First-principles data

gaseous Ir(C2H4)(CO), name: carbonyl(ethylene)iridium
functional: binary-encounter-Bethe (BEB) theory on Hartree-Fock orbitals with an ωB97M-V threshold
remark: not checked against measurements; Hartree-Fock's electronic state may differ from DFT's
peak total electron-impact ionisation cross-section: 14.1 Å²
electron energy E_max at peak ionization cross section: 76 eV

gaseous AsClBr2, name: dibromochloroarsine
functional: binary-encounter-Bethe (BEB) theory on Hartree-Fock orbitals with an ωB97M-V threshold
remark: not checked against measurements
peak total electron-impact ionisation cross-section: 14.1 Å²
electron energy E_max at peak ionization cross section: 64 eV

gaseous IrF, name: iridium monofluoride
functional: binary-encounter-Bethe (BEB) theory on Hartree-Fock orbitals with an ωB97M-V threshold
remark: not checked against measurements; its ionization threshold is unsure; Hartree-Fock's electronic state may differ from DFT's
peak total electron-impact ionisation cross-section: 6.44 Å²
electron energy E_max at peak ionization cross section: 86 eV

gaseous Zr(NEtMe), name: (ethylmethylamido)zirconium
functional: binary-encounter-Bethe (BEB) theory on Hartree-Fock orbitals with an ωB97M-V threshold
remark: not checked against measurements; Hartree-Fock's electronic state may differ from DFT's; a ground state's spin is unsure
peak total electron-impact ionisation cross-section: 16.4 Å²
electron energy E_max at peak ionization cross section: 64 eV

gaseous AlMe(iBu), name: isobutyl(methyl)aluminium
functional: binary-encounter-Bethe (BEB) theory on Hartree-Fock orbitals with an ωB97M-V threshold
remark: not checked against measurements
peak total electron-impact ionisation cross-section: 17.4 Å²
electron energy E_max at peak ionization cross section: 68 eV

gaseous S2, name: disulfur
functional: binary-encounter-Bethe (BEB) theory on Hartree-Fock orbitals with an ωB97M-V threshold
peak total electron-impact ionisation cross-section: 7.07 Å²

gaseous Ru(CO)3(CNMe), name: tricarbonyl(methyl isocyanide)ruthenium
functional: binary-encounter-Bethe (BEB) theory on Hartree-Fock orbitals with an ωB97M-V threshold
remark: not checked against measurements; Hartree-Fock's electronic state may differ from DFT's
peak total electron-impact ionisation cross-section: 19.4 Å²
electron energy E_max at peak ionization cross section: 86 eV

gaseous GeF2(NH2), name: amidodifluorogermanium
functional: binary-encounter-Bethe (BEB) theory on Hartree-Fock orbitals with an ωB97M-V threshold
remark: not checked against measurements
peak total electron-impact ionisation cross-section: 6.82 Å²
electron energy E_max at peak ionization cross section: 96 eV

gaseous TaCl5(PMe3), name: pentachloro(trimethylphosphine)tantalum
functional: binary-encounter-Bethe (BEB) theory on Hartree-Fock orbitals with an ωB97M-V threshold
remark: not checked against measurements; Hartree-Fock's electronic state may differ from DFT's
peak total electron-impact ionisation cross-section: 30.2 Å²
electron energy E_max at peak ionization cross section: 72 eV

gaseous Ni(MeCp)2, name: bis(methylcyclopentadienyl)nickel
functional: binary-encounter-Bethe (BEB) theory on Hartree-Fock orbitals with an ωB97M-V threshold
remark: not checked against measurements; Hartree-Fock's electronic state may differ from DFT's
peak total electron-impact ionisation cross-section: 29.0 Å²
electron energy E_max at peak ionization cross section: 77 eV

gaseous Pt(CO)2, name: dicarbonylplatinum
functional: binary-encounter-Bethe (BEB) theory on Hartree-Fock orbitals with an ωB97M-V threshold
remark: not checked against measurements; Hartree-Fock's electronic state may differ from DFT's
peak total electron-impact ionisation cross-section: 11.3 Å²
electron energy E_max at peak ionization cross section: 85 eV

gaseous GeMe3(CF3), name: trimethyl(trifluoromethyl)germane
functional: binary-encounter-Bethe (BEB) theory on Hartree-Fock orbitals with an ωB97M-V threshold
remark: not checked against measurements
peak total electron-impact ionisation cross-section: 15.6 Å²
electron energy E_max at peak ionization cross section: 85 eV